Computed values

Compound  Symmetry  System  Functional  Result
Al4Co5Ti  P4/mmm  uniaxially strained by +2% along [110]  SevenNet-l3i5 (machine-learned potential)  average volume per atom 12.0 Å³ per atom
Sr4Au3Sb  I4/mmm  -  PET-MAD-S 1.6 (machine-learned potential)  G_Hill 23.78 GPa; polycrystalline Young's modulus (Hill) 59.46 GPa; single-crystal elastic constant C11 68.24 GPa; single-crystal elastic constant C12 27.10 GPa; single-crystal elastic constant C13 22.42 GPa; single-crystal elastic constant C33 77.00 GPa
Rh2MnSO8  P2/m  -  OFR2  mean density of states in a window of roughly ±0.4 eV centred on EF 0.362 states/eV per atom; spin polarization near EF 8.92 %; largest local spin magnetic moment μ_spin 2.722 Bohr magnetons
Fe6GaTl  P4/mmm  -1.5% biaxial strain in the (001) plane  DFT (PBEsol)  perpendicular strain ε⊥ along the (001) normal 2.213 %